DFT results

| Formula | Space group | Case | Theory | Result |
|---|---|---|---|---|
| gaseous Al(OH)3⁺ | - | doublet, cation of: trihydroxoaluminium | ωB97X-D3(BJ) | shortest center-to-ligand Al-O distance 1.617 Å; max. central atom-ligand distance d(Al-O) 1.735 Å; minimum bond angle θ(O–Al–O) 82 deg; maximum bond angle θ(O-Al-O) 143 deg |
| Al$_2$O$_3$ | No. 167 | corundum phase, relaxed shear deformation on the (01$\bar{1}$2) plane in the [01$\bar{1}$$\bar{1}$] direction | r2SCAN | d$_{min}$(Al–O) at peak stress (neighbor pairs of the unstrained lattice) 1.8 Å; length of the longest original Al–O bond at the stress maximum 2.07 Å |
| gaseous Al(O2CH)2 | - | name: bis(formato)aluminium | ωB97X-D3(BJ) | shortest center-to-ligand Al-O distance 1.908 Å; max. central atom-ligand distance d(Al-O) 2.008 Å; minimum bond angle θ(O–Al–O) 67 deg; maximum bond angle θ(O-Al-O) 151 deg |
| gaseous Al(dmae)3 | - | dmae: 2-dimethylaminoethoxo | PBE0-D3(BJ) | min. d(Al-O) (central atom–ligand) 1.744 Å; longest aluminum-oxygen distance from centre to ligand 1.772 Å; min. d(Al-N) (central atom–ligand) 2.103 Å; longest aluminum-nitrogen distance from centre to ligand 4.210 Å; IAO net atomic charge on the central aluminum atom 1.25 e; q$_{Bader}$(Al), central atom 2.54 e |
| gaseous Al(mmp)3 | - | mmp: 1-methoxy-2-methyl-2-propoxo | PBE0-D3(BJ) | min. d(Al-O) (central atom–ligand) 1.711 Å; longest aluminum-oxygen distance from centre to ligand 3.557 Å; IAO net atomic charge on the central aluminum atom 1.28 e; q$_{Bader}$(Al), central atom 2.56 e |
| gaseous Al(dmamp)3 | - | dmamp: 1-dimethylamino-2-methyl-2-propoxo | PBE0-D3(BJ) | min. d(Al-O) (central atom–ligand) 1.719 Å; longest aluminum-oxygen distance from centre to ligand 1.764 Å; min. d(Al-N) (central atom–ligand) 2.137 Å; longest aluminum-nitrogen distance from centre to ligand 4.465 Å; IAO net atomic charge on the central aluminum atom 1.22 e; q$_{Bader}$(Al), central atom 2.54 e |